{"compound": "amorphous multicomponent oxide with In, Ga and Zn cations in a mole ratio of 10:1:1", "system": "H atom (neighbours Ga at 1.63 Å (which has 3 O), Zn at 1.88 Å (4 O); nearest O at 2.70 and 2.73 Å) at an O vacancy holding one H (charge +1; as H on metal; the missing O was bonded to 2 Ga and 1 Zn; nearest metals Ga at 1.8 Å, Zn at 1.9 Å, Ga at 2.8 Å, Ga at 3.2 Å and In at 3.5 Å)", "method": "r2SCAN", "remark": "such values missed their lab check, which had only other elements; a learned potential made the glass", "²H quadrupole coupling constant C_Q [MHz]": 0.067, "EFG tensor asymmetry": 0.18}
{"compound": "the product complex of the gas-phase silylation Co(CH2CHCH2)(CO)3 + SiHCl3 → Co(SiCl3)(CO)3 + CH3CHCH2", "system": "singlet", "method": "ωB97X-D3(BJ)", "separation of the hydrogen and carbon atoms between which the reaction forms a bond [angstrom]": 1.10, "Mayer bond order of the H–C bond formed in the reaction": 0.96}